Formula; Symmetry; Method; Result
KSrHgSb; No. 216; r²SCAN+SOC; "valence-band spin splitting 0.00 meV; conduction-band spin splitting 0.00 meV; conduction-band spin-splitting coefficient α 0.28 eV Å"
Sr3In(BO3)3; No. 148; r²SCAN shifted to the HSE06 gap; "n_o(589 nm) 1.74; RI at 589 nm (along c) 1.76"
HfCoGe; No. 189; r2SCAN; "first-neighbor distance r(Co–Ge) 2.46 angstrom; first-neighbor distance r(Hf–Co) 2.64 angstrom"
LiTl2PuBr6; No. 14; r²SCAN+U; ΔH_f -1.54 eV atom⁻¹